formula, system, functional, remark, binding energy offset of the ruthenium 3d5/2 photoemission peak from the substrate's own peak [eV]
pristine RuAl (110) facet, "surface Ru atom (bonded to H, 6 Al and 4 Ru, and to Si of the adsorbate; 0.1 Å above the adsorbate-free surface's top heavy atom) beside reacted SiHCl3 (split into Cl2Si (on Ru), H (on Ru) and Cl (on Al and Ru)), coverage 1.00 per nm²", RPBE ΔSCF on r2SCAN+rVV10 geometries, "its lab check passed, but had no case like this; other products may be lower", 0.27